r2SCAN+rVV10 run on ordered RaSe0.5S0.5 (R-3m) finished: effective mass of electrons = 0.45 m₀
r2SCAN+rVV10 run on AuAlSe2 (Ibam) finished: effective mass of electrons = 0.32 m₀